DFT results

crystal & space group & case & functional & work function φ [eV] & observed \\
\hline
(10-10) PdY$_{2}$As$_{2}$ surface & P6$_{3}$mc & thickness t = 11.0 Å & DFT-r2SCAN & 3.57 & - \\
(001) CaSr$_{6}$Ba$_{2}$ surface & C2/m & thickness t = 11.9 Å & DFT-HSE06 & 2.21 & - \\
TiTaIr2 & P4/mmm & (110) surface, 4.1 Å film & DFT (LDA) & 4.65 & - \\
(110) Pt$_{4}$V surface & I4/m & thickness t = 13.0 Å & r2SCAN+SOC & 5.08 & - \\
(110) Ir$_{5}$Mo$_{4}$Mg surface & P4/mmm & thickness t = 7.8 Å & DFT-HSE06 & 4.69 & - \\
Hf2TaMoSi2 & Pmc21 & (010) surface, 16.5 Å film & DFT-r2SCAN & 4.09 & - \\
(101) InCu$_{2}$Sc$_{2}$ surface & P4/mbm & thickness t = 12.3 Å & DFT-r2SCAN & 3.35 & - \\
LaRhP & P63/mmc & (11-20) surface, 8.2 Å film & DFT-HSE06 & 3.50 & - \\
Hf2RuSi2 & C2/m & (010) surface, 4.0 Å film & DFT-PBEsol & 4.44 & - \\
(001) AlMnSi surface & P4/nmm & thickness t = 17.1 Å & DFT-PBEsol & 4.66 & - \\
Rh5Zn & - & (101) film, about 10 Å thick ({331} on the underlying cubic axes), with Pt for the outermost Rh & DFT-PBEsol & 5.05 & - \\
(110) ZnNiHfMg surface & F-43m & thickness t = 4.4 Å & r2SCAN+rVV10 & 4.14 & - \\
(11-20) Al$_{4}$AgCo$_{2}$Ir surface & R-3m & thickness t = 8.4 Å & DFT-HSE06 & 4.88 & - \\
(10-10) Al$_{3}$PtHf$_{3}$Ge$_{2}$ surface & P-62m & thickness t = 5.9 Å & DFT-r2SCAN & 3.59 & - \\
(001) CaC2-type YC$_{2}$ surface & - & thickness t = 9.2 Å & DFT-r2SCAN & 4.25 & - \\
(100) Bi$_{2}$Ag$_{2}$Ba surface & P4/nmm & thickness t = 4.9 Å & DFT-PBEsol & 3.37 & - \\
(110) Cu$_{4}$AgCo surface & P4mm & thickness t = 7.3 Å & DFT-r2SCAN & 4.41 & - \\
(100) Ga$_{2}$Ti$_{2}$Y surface & I4/mmm & thickness t = 8.0 Å & DFT-PBEsol & 3.76 & - \\
(110) Rh$_{5}$ZrSc$_{4}$ surface & P4/mmm & thickness t = 6.8 Å & DFT-HSE06 & 4.08 & - \\
(001) Cu$_{4}$Ni$_{3}$Hf$_{2}$ surface & C2/m & thickness t = 6.0 Å & DFT-HSE06 & 4.62 & - \\
Pd4AuSn & C2/m & (110) surface, 10.7 Å film & DFT-r2SCAN & 4.67 & - \\
(0001) Fe surface & R-3m & thickness t = 3.9 Å & DFT-PBEsol & 5.17 & Fe (bcc, Im-3m): work function = 4.7 eV (photoelectric) \\
(100) AlMoSb surface & I4mm & thickness t = 8.6 Å & DFT-PBEsol & 4.43 & - \\
(110) Au$_{3}$Ni surface & P4/mmm & thickness t = 6.1 Å & DFT-PBEsol & 5.37 & - \\